Relaxed structures from a DFT study of one O atom on free-standing monolayer h-BN with a single B vacancy whose 3 rim atoms are replaced by O

They can include metastable forms, forms that only their symmetry keeps from distorting, and reference structures, such as a clean host or a free molecule. Many lattices were held, and may come from another functional. Learned potentials proposed many of the starting structures, and made any amorphous part.

A sheet (35 B, 33 N and 4 O atoms), relaxed in r2SCAN+rVV10:
72
Lattice="14.9898 0 0 -7.4949 12.9816 0 0 0 14" pbc="T T F"
B 7.493 0.002 6.043
N -1.249 7.932 6.026
B -2.495 8.651 6.036
B 0.002 8.654 6.042
N -2.491 10.094 6.03
N 0 10.095 6.014
B -1.243 10.819 6.016
N -1.25 12.262 6.032
N 1.242 12.262 6.048
B 5 0.002 6.105
B 9.987 0 6.112
N 4.982 1.442 6.147
N 7.49 1.445 6.076
N 9.998 1.444 6.09
B 6.237 2.163 6.128
B 8.746 2.163 6.086
B 11.262 2.15 6.114
N -1.251 3.612 6.123
N 8.741 3.606 6.109
N 11.246 3.598 6.084
B -0.002 4.333 6.134
B 9.995 4.318 6.096
B 12.49 4.326 6.089
N -2.5 5.769 6.062
N -0.001 5.773 6.098
N 9.992 5.765 6.105
B -1.25 6.49 6.059
B 1.25 6.492 6.132
B 11.241 6.485 6.076
N -3.749 7.93 6.074
N 1.249 7.933 6.104
N 2.488 10.095 6.148
B -3.725 10.817 6.121
B 1.248 10.818 6.061
N 12.52 1.429 6.185
O -0.003 1.535 6.169
B 3.721 2.15 6.204
B -1.225 2.168 6.165
B 1.212 2.168 6.213
N 1.247 3.612 6.186
N 3.738 3.597 6.211
N 6.24 3.606 6.178
B 2.496 4.33 6.203
B 4.99 4.324 6.223
B 7.491 4.326 6.171
N 2.499 5.772 6.195
N 7.492 5.771 6.238
B 8.744 6.479 6.19
N 8.747 7.929 6.246
B -4.989 8.646 6.17
B 2.497 8.656 6.181
N -4.975 10.091 6.197
N -3.738 12.257 6.168
N 3.724 12.262 6.232
N 2.458 1.418 6.26
N 4.995 5.77 6.283
B 3.746 6.496 6.258
B 6.243 6.495 6.33
N 3.747 7.937 6.288
B 3.729 10.817 6.293
B -4.991 12.955 6.33
B 4.983 12.966 6.35
B 4.984 8.675 6.445
N 6.251 7.943 6.465
B 7.511 8.622 6.462
N 4.951 10.102 6.518
B -6.15 10.849 6.482
O -6.124 12.202 6.562
N 7.582 10.095 6.66
O 6.099 12.265 6.662
B 6.123 10.901 6.915
O 6.954 10.436 7.986

A sheet (35 B, 33 N and 4 O atoms, net moment 2 μB), relaxed in r2SCAN+rVV10:
72
Lattice="14.9898 0 0 -7.4949 12.9816 0 0 0 14" pbc="T T F"
B 4.992 0.004 5.888
B 7.488 0.004 5.884
B 9.985 0.003 5.893
N 2.453 1.424 5.907
N 4.978 1.444 5.899
N 7.488 1.447 5.886
N 9.998 1.444 5.886
N 12.523 1.423 5.892
O -0.008 1.544 5.887
B -1.226 2.175 5.892
B 1.211 2.174 5.913
B 3.716 2.153 5.912
B 6.233 2.166 5.898
B 8.743 2.166 5.888
B 11.26 2.152 5.889
N -1.257 3.617 5.897
N 1.242 3.616 5.928
N 3.733 3.6 5.927
N 6.237 3.608 5.909
N 8.739 3.608 5.892
N 11.242 3.6 5.888
B -0.007 4.338 5.913
B 2.491 4.332 5.934
B 4.985 4.326 5.925
B 7.488 4.331 5.905
B 9.99 4.326 5.89
B 12.484 4.332 5.89
N -2.506 5.773 5.885
N -0.007 5.777 5.914
N 2.492 5.774 5.939
N 4.99 5.772 5.935
N 7.488 5.775 5.912
N 9.985 5.772 5.89
B -1.257 6.495 5.896
B 1.243 6.495 5.928
B 3.741 6.494 5.939
B 6.24 6.5 5.927
B 8.735 6.499 5.901
B 11.234 6.493 5.884
N -3.754 7.935 5.88
N -1.256 7.936 5.89
N 1.241 7.937 5.924
N 3.74 7.935 5.938
N 6.243 7.947 5.931
N 8.733 7.947 5.902
B -2.505 8.656 5.882
B -0.007 8.658 5.902
B 2.49 8.656 5.928
B 4.988 8.657 5.936
B 7.487 8.686 5.916
B 9.987 8.655 5.891
N -4.997 10.095 5.895
N -2.502 10.098 5.881
N -0.007 10.1 5.892
N 2.487 10.098 5.915
N 4.983 10.096 5.932
N 7.488 10.144 5.913
B -6.232 10.838 5.911
B -3.748 10.817 5.888
B -1.254 10.821 5.884
B 1.24 10.821 5.898
B 3.734 10.817 5.919
B 6.217 10.845 5.918
O -6.164 12.212 5.92
O 6.154 12.215 5.893
N -3.747 12.26 5.89
N -1.255 12.264 5.88
N 1.241 12.264 5.887
N 3.733 12.26 5.904
B -5.008 12.958 5.908
B 4.998 12.954 5.897
O -7.088 12.773 8.12

A sheet (35 B, 33 N and 4 O atoms), relaxed in r2SCAN+rVV10:
72
Lattice="14.9898 0 0 -7.4949 12.9816 0 0 0 14" pbc="T T F"
B 4.997 0 6.135
B -0.002 4.332 6.146
N -2.499 5.77 6.129
N 0 5.772 6.125
B -1.251 6.49 6.112
B 11.241 6.49 6.145
N -3.746 7.93 6.121
N -1.248 7.932 6.093
B -2.498 8.652 6.095
B -0.003 8.654 6.119
N -4.98 10.089 6.138
N -2.492 10.093 6.088
N -0.004 10.096 6.119
B -3.738 10.813 6.113
B -1.251 10.819 6.104
N -3.738 12.256 6.131
N -1.247 12.261 6.124
B 7.491 0.004 6.171
N 2.46 1.419 6.183
N 4.985 1.441 6.166
N 7.493 1.445 6.189
N 10.001 1.443 6.237
N 12.524 1.423 6.238
O -0.002 1.541 6.193
B 3.721 2.147 6.177
B -1.222 2.169 6.195
B 1.216 2.167 6.181
B 6.238 2.163 6.188
B 8.747 2.165 6.21
B 11.266 2.151 6.225
N -1.251 3.613 6.157
N 1.248 3.611 6.162
N 3.74 3.596 6.191
N 6.243 3.606 6.22
N 8.744 3.607 6.21
N 11.247 3.598 6.189
B -2.5 4.328 6.158
B 2.496 4.322 6.176
B 4.992 4.32 6.226
B 7.494 4.329 6.232
B 9.996 4.325 6.197
N 2.497 5.765 6.178
N 9.991 5.771 6.188
B 1.249 6.488 6.151
B 3.745 6.476 6.242
B 8.743 6.501 6.238
N 1.25 7.933 6.161
N 8.74 7.946 6.246
B 2.49 8.649 6.245
B -4.994 8.653 6.164
B -6.213 10.834 6.238
B 1.233 10.823 6.189
N 1.245 12.263 6.214
B -5.004 12.948 6.189
B 9.987 0.005 6.283
N 4.997 5.768 6.273
N 7.494 5.773 6.272
B 6.25 6.495 6.329
N 3.741 7.921 6.295
N 2.48 10.096 6.263
O -6.15 12.208 6.256
O 6.163 12.234 6.302
B 5.018 12.952 6.33
N 6.25 7.944 6.435
B 7.505 8.702 6.364
N 7.526 10.144 6.361
B 3.683 10.838 6.444
N 3.733 12.26 6.399
B 4.986 8.599 6.474
N 4.918 10.059 6.649
B 6.311 10.912 6.715
O 5.604 10.498 7.912

A sheet (35 B, 33 N and 4 O atoms, net moment 2 μB), relaxed in r2SCAN+rVV10:
72
Lattice="14.9898 0 0 -7.4949 12.9816 0 0 0 14" pbc="T T F"
O 6.032 12.141 6.012
B 4.997 0 6.968
N 2.468 1.426 6.981
N 4.992 1.444 6.975
N 7.503 1.442 6.987
N 10.016 1.43 7
N 12.555 1.391 7.005
O 0.01 1.534 6.999
B 11.304 2.119 7.002
B -1.217 2.154 6.997
B 1.219 2.167 6.986
B 3.725 2.151 6.978
B 6.245 2.166 6.984
B 8.763 2.16 6.996
N -1.246 3.606 6.987
N 1.253 3.613 6.977
N 3.746 3.602 6.978
N 6.249 3.609 6.989
N 8.751 3.603 7.001
N 11.258 3.581 7
B -2.494 4.318 6.988
B -0.003 4.326 6.975
B 2.497 4.328 6.973
B 4.998 4.327 6.983
B 7.502 4.332 6.996
B 10.006 4.317 6.999
N -2.503 5.766 6.977
N -0.004 5.769 6.963
N 2.498 5.771 6.966
N 4.999 5.778 6.984
N 7.495 5.778 6.997
N 9.99 5.769 6.994
B -1.257 6.487 6.964
B 1.243 6.485 6.961
B 3.744 6.491 6.974
B 6.252 6.51 6.991
B 8.741 6.508 6.994
B 11.238 6.489 6.981
N -3.754 7.933 6.972
N -1.258 7.929 6.955
N 1.238 7.927 6.957
N 3.74 7.935 6.976
N 6.246 7.96 6.991
N 8.729 7.961 6.99
B -0.013 8.648 6.955
B 2.481 8.647 6.969
B -5.003 8.664 6.978
B -2.506 8.651 6.96
B 4.991 8.662 6.987
B 7.486 8.732 6.992
N -4.996 10.101 6.973
N -2.501 10.095 6.957
N -0.012 10.092 6.957
N 2.469 10.081 6.977
N 4.967 10.101 6.992
N 7.482 10.179 6.993
B -3.75 10.818 6.965
B -1.258 10.818 6.958
B 1.233 10.809 6.97
B 3.711 10.798 6.989
B -6.238 10.852 6.984
B 6.211 10.997 6.997
O -6.162 12.225 6.986
N 3.736 12.235 6.997
N -3.74 12.261 6.967
N -1.249 12.261 6.964
N 1.246 12.254 6.981
B 5.133 12.864 7.002
B -5.009 12.955 6.978
B -0.002 12.98 6.977
B 2.501 12.975 6.993
O 6.03 12.135 7.988

A sheet (35 B, 33 N and 4 O atoms), relaxed in r2SCAN+rVV10:
72
Lattice="14.9898 0 0 -7.4949 12.9816 0 0 0 14" pbc="T T F"
O 6.284 11.968 6.254
B 6.252 10.808 7.162
N 4.989 10.087 7.347
B 4.997 8.655 7.437
N 7.517 10.109 7.388
N 4.994 5.765 7.545
B 3.748 6.49 7.544
B 6.244 6.494 7.524
N 3.748 7.931 7.512
N 6.25 7.935 7.458
B 2.502 8.653 7.54
B 7.502 8.669 7.47
N -4.982 10.082 7.544
N 2.502 10.097 7.544
B -6.218 10.819 7.455
B 3.756 10.806 7.487
O -6.16 12.195 7.459
B -5.012 12.94 7.538
B 7.491 0 7.628
B 9.985 0.002 7.628
N 2.451 1.413 7.579
N 4.979 1.437 7.603
N 7.489 1.442 7.635
B 3.715 2.143 7.591
B 1.214 2.169 7.612
B 6.232 2.16 7.615
B 8.739 2.164 7.649
N 1.246 3.612 7.608
N 3.734 3.592 7.588
N 6.238 3.602 7.6
N 8.739 3.605 7.641
B 0 4.338 7.63
B 2.496 4.327 7.59
B 4.987 4.32 7.578
B 7.488 4.326 7.605
B 9.987 4.328 7.649
N 0.001 5.775 7.623
N 2.498 5.769 7.577
N 7.492 5.768 7.571
N 9.991 5.769 7.628
B -1.249 6.494 7.634
B 1.252 6.493 7.593
B 8.74 6.492 7.584
B 11.24 6.49 7.634
N -3.743 7.928 7.616
N -1.245 7.933 7.628
N 1.252 7.934 7.582
N 8.746 7.933 7.55
B -4.992 8.645 7.571
B -2.495 8.651 7.622
B 0.004 8.654 7.609
N -2.49 10.092 7.614
N 0.005 10.096 7.616
B -3.739 10.808 7.579
B -1.245 10.816 7.621
B 1.253 10.817 7.596
N -3.743 12.251 7.576
N -1.25 12.259 7.623
N 1.247 12.262 7.616
N 3.742 12.261 7.598
B -2.502 12.977 7.605
B 12.442 0.025 7.661
N 9.997 1.444 7.664
N 12.512 1.446 7.702
O -0.01 1.546 7.662
B -1.22 2.186 7.677
B 11.246 2.17 7.681
N -1.254 3.62 7.659
N 11.241 3.607 7.674
B -2.503 4.335 7.663
N -2.499 5.772 7.65
O 6.195 12.293 7.746

A sheet (35 B, 33 N and 4 O atoms), relaxed in r2SCAN+rVV10:
72
Lattice="14.9898 0 0 -7.4949 12.9816 0 0 0 14" pbc="T T F"
O 5.596 12.518 5.93
O 6.665 11.89 6.698
B 12.316 0.105 6.965
B 6.34 10.711 7.338
N 12.491 1.469 7.391
N 5.033 10.099 7.438
N 3.724 12.283 7.437
O -0.018 1.533 7.505
B -1.232 2.183 7.493
B 3.772 10.831 7.467
B 9.988 0.006 7.709
B 1.205 2.152 7.686
B 11.251 2.173 7.688
N -1.25 3.615 7.672
N 1.248 3.6 7.714
B 0.004 4.331 7.722
N 3.769 7.937 7.71
B 2.521 8.66 7.709
B 5.02 8.659 7.665
N 2.529 10.106 7.654
N 2.444 1.402 7.842
N 9.999 1.448 7.768
N 3.738 3.584 7.834
N 11.25 3.605 7.837
B -2.493 4.33 7.797
B 2.499 4.319 7.777
N 0.013 5.771 7.791
N 2.51 5.766 7.773
N 5.002 5.761 7.839
B 1.264 6.492 7.78
B 3.76 6.49 7.777
N 1.272 7.937 7.781
N 6.263 7.935 7.822
B 1.274 10.819 7.785
N 1.258 12.26 7.836
N 4.979 1.431 7.929
N 7.494 1.438 7.923
B 3.712 2.135 7.872
B 6.236 2.154 7.93
B 8.747 2.161 7.886
N 6.242 3.597 7.923
N 8.747 3.602 7.941
B 4.991 4.313 7.87
B 9.999 4.32 7.936
N -2.485 5.767 7.896
B -1.235 6.489 7.867
B 6.252 6.488 7.884
N -1.228 7.93 7.918
B 7.519 8.647 7.93
B 0.021 8.653 7.856
N 0.026 10.095 7.876
N 7.536 10.09 7.861
B 0.006 12.978 7.912
B 7.494 4.32 7.951
N 7.499 5.763 7.97
N 10.004 5.76 8.005
B -3.734 6.481 7.988
B 8.753 6.479 8.019
N -3.726 7.92 8.041
B -2.477 8.645 7.999
N -2.473 10.087 8.022
B -6.201 10.811 7.997
B -3.723 10.803 8.044
B -1.227 10.812 7.957
N -3.737 12.245 7.998
N -1.239 12.255 7.957
B -5.009 12.934 7.965
B -2.494 12.971 7.962
N 8.759 7.92 8.053
B -4.976 8.635 8.063
N -4.968 10.074 8.07
O -6.158 12.184 8.057
